Task: estimate the r2SCAN result for a neutral Sb interstitial in In5P4Sb (Cm) (30-atom cell, from the pure elements).
Answer: defect formation energy 3.57 eV

Q: What does PET-OMAD-S (machine-learned potential) give for a neutral Pd-on-Mo antisite in MoPd4 (No. 87) (30-atom host supercell, Pd-rich regime)?
A: The defect formation energy is -0.19 eV.

Task: estimate the HSE06 result for a (11-20) thin film of Zr2WVC4 (thickness ~8 Å, Hf replacing the outermost Zr atoms).
Answer: theoretical band gap 0.00 eV

Q: What does MGGAC give for the (11-20) face of TiAuAl (No. 194) (4.4 Å thick)?
A: The work function is 4.68 eV.